First-principles data

4H-SiC (P63mc), vanadium (V, which isn't a vacancy) on Si's site next to a vacancy of C, in its lowest form at each charge
functional: DD-r²SCAN
remark: the spin is unsure; not checked against measurements
lowest principal value of the elastic dipole (positive if it expands the crystal) (charge 0): -9.1 eV
middle principal value of the elastic dipole (positive if it expands the crystal) (charge 0): -2.0 eV
highest principal value of the elastic dipole (positive if it expands the crystal) (charge 0): 9.1 eV

amorphous In-Zn oxide (In:Zn = 1:3), O atom (of a hydroxyl; neighbours Zn at 2.06 Å (which has 4 O), In at 2.16 Å (5 O), In at 2.30 Å (6 O); H at 1.019 Å; 1.02 Å from the defect) at interstitial H (charge +1; as a hydroxyl; nearest metals Zn at 2.3 Å, Zn at 2.4 Å, In at 2.6 Å, In at 2.8 Å and In at 2.9 Å), 1 eV broadening, energy scale calibrated to ZnO's measured peak
functional: r²SCAN with half a core hole
remark: not checked against measurements; a learned potential made the glass
peak cross-section of the O K-edge absorption (1st of 2 peaks): 0.82 Mb
peak cross-section of the O K-edge absorption (2nd of 2 peaks): 1.43 Mb

aqueous conversion of [Ta(C6H5O3)(OH)4] (distorted octahedral, singlet, ligand bound by 1 carbonyl O and 1 phenolic O) to [TaO(C6H5O3)(OH)2] (square pyramidal, singlet, ligand bound by 1 carbonyl O and 1 phenolic O), balanced by liquid water; ligand, in any protonation state: maltolate
functional: ωB97M-V/SMD//B3LYP-D4 with no outer waters
remark: not checked against measurements
standard Gibbs energy change at 25 °C: 17.8 kJ/mol

(0001)-oriented wurtzite Ga0.67Sc0.33N between shorted (110)-oriented molybdenum electrodes, 8 cation planes thick, ordered alloy with zigzag chains of the rarer cation, bcc Mo strained to fit the film, single domain
functional: HSE06 band edges on the r²SCAN+rVV10 line-up
remark: this method missed its lab check; the electrode is strained by up to 5.2%; an interface reacted
electron barrier (interface that the polarization points away from): 1.63 eV
electron barrier (interface that the polarization points toward): 1.76 eV
hole barrier (interface that the polarization points away from): 2.67 eV
hole barrier (interface that the polarization points toward): 2.54 eV

initially clean W(110) with 10.6 H atoms added per nm², recoil ejection of H from the surface, kick along the outward normal to the H atom, which has 3 H-W bonds to the surface and is outermost, 0.85 nm² cell at 0 K
functional: r²SCAN molecular dynamics
remark: this method missed its lab check on differences between elements' cohesive energies
threshold recoil energy: 3.36 eV
ratio of the threshold recoil energy to the frozen-atom removal energy: 1.04

tetragonal rutile O2Sn, Cr-on-Sn substitution, charge 0, spin 1, about D2h symmetry, nucleus: Sn with 6 O at 2.05 to 2.08 Å, 3.16 Å from the atom with the most spin, mean of 2 alike
functional: PBEsol on HSE06 geometries
remark: the isotropic part lacks core polarization
isotropic ¹¹⁹Sn hyperfine coupling a: -317 MHz
axial ¹¹⁹Sn hyperfine coupling b (A∥ = a + 2b): -4.55 MHz

pristine m-ZrO2(001), ordered monolayer of the thiol C4H10S (R-SH → RS* + H*, R = butyl, H* on a surface anion), 2.48 molecules per nm², 2 per cell
functional: rev-vdW-DF2
remark: not checked against measurements; the surface may rebuild to a lower form
reaction energy per molecule (from the uncoated surface and the gas, negative if favourable): -1.79 eV
reaction energy per area (from the uncoated surface and the gas, negative if favourable): -4.5 eV/nm²

the reaction Ir(CH2CHCH2)3* → Ir(CH2CHCH2)2(CH2CCH2)* + H* on Ir(211) precovered with 7.7 CO per nm², 1.82 nm² cell
functional: harmonic transition-state theory on r²SCAN+rVV10//rev-vdW-DF2
remark: the same calculation in rev-vdW-DF2 missed its lab check on clean surfaces' barriers; may be too fast, as any rise to the separated fragments isn't counted
log10 of the forward rate constant in s⁻¹ (200 °C): 5.5
log10 of the forward rate constant in s⁻¹ (300 °C): 6.8
log10 of the forward rate constant in s⁻¹ (400 °C): 7.7

AlOs (Pm-3m, cubic), Pd diffusing by the vacancy mechanism, on Os's site, paired with a vacancy of Os, rich limits set by the pure elements or spontaneous vacancies, ignoring other compounds
functional: RPBE on r²SCAN geometries
remark: the same calculation in r2SCAN missed its lab check; an upper bound; diffusion in real samples may be far faster
activation energy of diffusion with equilibrium vacancies (Os-rich): 3.92 eV
activation energy of diffusion with equilibrium vacancies (Al-rich): 3.20 eV

Cl-passivated Ge(111) slab, one Cl per top Ge atom, with 9.6 Cl per square nanometre adsorbed on it, reaction HCl(g) → Cl(surface) + 1/2 H2(g), 1.25 nm² cell
functional: HSE06//r²SCAN+rVV10
remark: r2SCAN+rVV10 missed its lab check on metals; a rebuilt layer, which a real surface needn't reach
mean reaction energy (from zero up to this coverage): -0.05 eV

MoSi2 (I4/mmm, tetragonal), decohesion at a (001) layer of copper atoms substituting for molybdenum, C11b structure, 2.44 Cu per nm² or 1 per 4 primitive cells of the plane, neutral cell, cut between atomic planes 1.33 Å apart, with Si outermost on both sides
functional: RPBE on rescaled r²SCAN geometries
remark: not checked against measurements
change in the rigid work of separation per Cu atom (from the pure crystal's): -1.93 eV
peak traction (in rigid separation, estimated at r2SCAN's peak opening): 27.8 GPa
relative change in the peak traction (from the pure crystal's, estimated at r2SCAN's peak opening): -13.6 %

Al4Sb3As (P-43m), Na on Al's site, an ordered alloy, with the pure elements as reservoirs
functional: r²SCAN+rVV10 with HSE06 band edges
remark: not checked against measurements
formation energy with Fermi level in mid gap: 1.75 eV
most stable charge with Fermi level in mid gap: -1 e